crystal	space group	method	result
triclinic C$_{11}$H$_{12}$ClF$_{3}$N$_{2}$O$_{2}$RuS	#2	DFT-HSE06	calculated min. direct gap 4.13 eV; calculated band gap with SOC 4.06 eV
vacancy-ordered double perovskite cesium hexachlorozirconate	-	r2SCAN+rVV10	rate of change of the band gap with pressure -48.7 meV/GPa; calculated change in band gap per unit volumetric strain 0.76 eV; calculated logarithmic volume derivative of the minimum direct bandgap 0.71 eV; bulk modulus B 15.6 GPa